Calculated properties

1. reaction Rh(CH2CHCHCH2)(Cp)* + H* → Rh(CH2CHCHCH2)* + CpH* on Rh(111): harmonic transition-state theory on rev-vdW-DF2 (remark: this method missed its lab check on barriers; an adsorbate's ring lies on the surface, and has nearly left its metal; the saddle is only one stage's, and another may be higher; a lower path, on which other bonds change too, may exist; DFT didn't follow the whole path) log10 of the forward rate constant in s⁻¹ (200 °C, per site at unit coverages) -3.3, log10 of the forward rate constant in s⁻¹ (300 °C, per site at unit coverages) -0.5, log10 of the forward rate constant in s⁻¹ (400 °C, per site at unit coverages) 1.4
2. gaseous SiF(NCO), name: fluoro(isocyanato)silicon: G0W0@ωB97X-D3(BJ)//ωB97X-D3(BJ) binding energy of occupied level 1 (counted from the highest, with levels of like energy grouped) 10.4 eV, binding energy of occupied level 2 (counted from the highest, with levels of like energy grouped) 12.1 eV, binding energy of occupied level 3 (counted from the highest, with levels of like energy grouped) 12.6 eV, binding energy of occupied level 4 (counted from the highest, with levels of like energy grouped) 15.9 eV, binding energy of occupied level 5 (counted from the highest, with levels of like energy grouped) 16.6 eV, binding energy of occupied level 6 (counted from the highest, with levels of like energy grouped) 16.6 eV
3. substitutional Cl at the O site in a-InGaZnO with In:Ga:Zn = 3:1:1, in place of an O atom that had two Ga neighbors at 1.85 and 1.95 Å and one In neighbor at 2.16 Å: HSE06 (relaxed in HSE06) (remark: a learned potential made the glass; not checked against measurements; one site in one model) Fermi level, counted upwards from the conduction band minimum, at which the ion takes two electrons and parts into a neutral O vacancy and a distant ion (charge +1) 1.17 eV
4. silica (P4$_2$/mnm, No. 136), (001) cleavage, rutile form, two Si–O-terminated surfaces, layer spacing at the cut 1.33 Å before cleavage: r2SCAN meta-GGA rigid separation energy (at a rigid opening of 0.15 Å) 0.394 J/m², rigid separation energy (at a rigid opening of 0.3 Å) 1.309 J/m², rigid separation energy (at a rigid opening of 0.45 Å) 2.444 J/m², rigid separation energy (at a rigid opening of 0.6 Å) 3.613 J/m², rigid separation energy (at a rigid opening of 0.8 Å) 5.045 J/m², rigid separation energy (at a rigid opening of 1.05 Å) 6.491 J/m²
5. AlH(CH$_3$)$_2$I* on Al/Cu-terminated θ-CuAl$_2$(101): rev-vdW-DF2 (remark: this method missed its lab check; a bond is so stretched that an adsorbate may be little more than its pieces; some starts fell apart, so it may be short-lived) formation energy (against Al(s), CH4(g), HI(g) and H2(g)) -1.29 eV
6. F interstitial in amorphous In-Ga-Zn-O (In:Ga:Zn = 4:2:3): HSE06 (relaxed in HSE06) (remark: a learned potential made the glass; not checked against measurements; a lower hop is often missed; one hop doesn't show how mobile it is) standard deviation over sites of the lowest single-hop barrier (charge -1, F moves to another place) 0.59 eV
7. OH-terminated amorphous Ta$_2$O$_5$ (4.7 OH nm⁻²), N atom (in C4H12N2Ti; bonded to 2 C and Ti; one of 2 alike) of the adsorbed product of the step O-H* + O-Ti(NMe2)3* → (O)2Ti(NMe2)2* + HNMe2 (earlier: Ti(NMe2)4 binds at O-H and loses NMe2 as HNMe2), areal coverage of 0.79 per square nanometer: HSE06 ΔSCF on r2SCAN+rVV10 geometries (remark: its lab check passed, but had no case like this; one small patch, and a learned potential made the glass; the surface is metastable, as it has a lower form; the product may have lower forms) core-level N 1s binding energy (from the vacuum level of the adsorbate-free surface, calibrated to one measured line) 402.38 eV
8. substitutional Rh at the Si site 2.6 Å below the Si-terminated (011) surface of MnP-type RhSi, shortest axis b, longest axis c: rev-vdW-DF2 (remark: this method missed its lab check on pure metals) substitution energy (Rh taken from solid Rh, Si returned to solid Si) 3.17 eV, segregation energy (from the like site 4.2 Å deep, negative if this site is favored) -0.18 eV
9. 4H-silicon carbide (P6$_3$mc, No. 186), Ta$_{i}$, 4H, q = +3, without phonon-carrier scattering, n$_{def}$ = 1×10²⁰ cm⁻³: HSE06 (partly with r2SCAN force constants) + T-matrix and Boltzmann transport (remark: the same calculation in r2SCAN missed its lab check on dopants that give free carriers; the defect's scattering is probably a little low; from a small supercell, whose images affect the defect strongly) mean phonon-defect scattering rate from the force-constant change alone (2 THz) 0.44 ns⁻¹, mean phonon-defect scattering rate from the force-constant change alone (3 THz) 2.8 ns⁻¹, mean phonon-defect scattering rate from the force-constant change alone (4 THz) 12 ns⁻¹, mean phonon-defect scattering rate from the force-constant change alone (6 THz) 120 ns⁻¹, mean phonon-defect scattering rate from the force-constant change alone (8 THz) 160 ns⁻¹, mean phonon-defect scattering rate from the force-constant change alone (12 THz) 210 ns⁻¹
10. RhH$_2$Cl + AlH$_3$ → RhH$_3$ + AlH$_2$Cl (gas-phase ligand exchange): CCSD(T)//ωB97X-D3(BJ) (remark: not checked against measurements) reaction enthalpy at 298 K -132.3 kJ/mol
11. Y on the Hf sublattice paired with a missing O atom at the 180° ferroelectric domain wall on (110) in polar orthorhombic (Pca2₁) Hf$_{0.5}$Zr$_{0.5}$O$_2$, tetragonal pattern reversed, polar layers in registry, cation order in alternating planes along c, q = +1, defect at (0, 0, 0) and (0.25, -0.25, 0.25) in fractional coordinates of the non-polar parent cell, CN = 3 O site, 74 Å² of wall per defect, O goes through the cation plane during motion: r2SCAN+rVV10 (remark: not checked against measurements; depends on the cell's width) barrier for the same area of wall without the defect 0.245 eV
12. loss of one H atom from adsorbed Ni(CH$_2$CHCH$_2$) to the Ni(111) surface, leaving Ni(CH$_2$CHCH)* and H*: rev-vdW-DF2 C-H distance in the transition state (breaking bond) 1.64 Å, magnitude of the transition state's imaginary frequency (rigid slab) 868 cm-1, net Bader charge on the adsorbate in the transition state -0.23 e, zero-point correction to the forward barrier -0.20 eV
13. bare W(110), C atom (in C4H10AlO; bonded to H, O and 2 C) of the adsorbed product of the step AlMe2(OiPr) → AlMe(OiPr)* + Me*, coverage 0.88 per nm²: RPBE ΔSCF on r2SCAN+rVV10 geometries (remark: not checked against measurements; the product may have lower forms) core-level C 1s binding-energy shift (relative to C bonded to H, O and 2 C in gaseous AlMe2(OiPr), after adding the adsorbate-free surface's work function) -0.86 eV
14. pristine aluminum (111) substrate, surface Al atom (bonded to 7 Al, and to C of the adsorbate; 0.3 Å above the adsorbate-free surface's top heavy atom) beside the adsorbed product of the step RuCp2 → Ru(C5H5)* + C5H5*, areal coverage of 0.91 per square nanometer: PBEsol ΔSCF on r2SCAN+rVV10 geometries (remark: its lab check passed, but had no case like this; the product may have lower forms) core-level Al 2p3/2 binding energy (from the Fermi level, calibrated to one measured line) 73.02 eV, core-level Al 2p3/2 binding-energy shift (relative to the substrate's own line) 0.38 eV
15. the reaction Ir(EtCp)(cod)* + O* → Ir(cyclo[CH2CH2CHCHCH2CHCHCH])(EtCp)* + OH* on Ir(100), cod: 1,5-cyclooctadiene: harmonic transition-state theory on RPBE//rev-vdW-DF2 (remark: an adsorbate's ring lies on the surface, and has nearly left its metal) log10 of the backward rate constant in s⁻¹ (300 °C, per site at unit coverages) -10.6
16. InP (F-43m), recoiling P atom, bonded to 4 In, 144-atom cell at 0 K, kicked about 3° off [111], 68° from pointing at a bonded neighbour, on a line that passes 2.2 Å from the In atom 4.4 Å ahead, one trajectory after a recoil of 9.09 eV: r2SCAN molecular dynamics kinetic energy of the struck atom (at 39.33 fs) 2.72 eV, kinetic energy of the struck atom (at 62.14 fs) 0.56 eV, kinetic energy of the struck atom (at 88.23 fs) 0.19 eV, kinetic energy of the struck atom (at 129.97 fs) 0.17 eV, kinetic energy of the struck atom (at 192.58 fs) 0.35 eV, kinetic energy of the struck atom (at 291.71 fs) 0.07 eV